Calculated properties

[DFT-PBE] tungsten (W) (Im-3m, #229), (111)-oriented surface, thickness t = 3.6 Å: vacuum work function = 4.23 eV [observed: work function 4.47 eV (single crystal, (111) face, clean surface)]
[DFT (r2SCAN)] CuAl3 (C2/m), (010) surface, 6.9 Å film: vacuum work function = 4.27 eV
[DFT-PBEsol] yttrium gallium tin arsenide (Y2GaSn2As) (Amm2, #38), (010)-oriented surface, thickness t = 4.4 Å: vacuum work function = 3.38 eV
[DFT (r2SCAN)] tetragonal molybdenum disilicide, (001)-oriented surface, thickness t = 15.7 Å: vacuum work function = 4.58 eV [observed: MoSi2 (I4/mmm): work function 4.5 eV]